DFT results

r2SCAN predicts that La2Rh4Zn3 [Cmce] has a D_calc of 9.13 g/cm³, a signed distance to the hull of all other phases (positive above) of 42 meV atom⁻¹, an E_coh per atom of 4.42 eV/atom and a total DOS at the Fermi energy of 0.39 per eV per atom.

r2SCAN gives monoclinic WO3 [P21/c] a LTC in the direction of easiest heat flow at 300 K from the phonon Boltzmann equation at the r2SCAN level of 10.01 W m⁻¹ K⁻¹.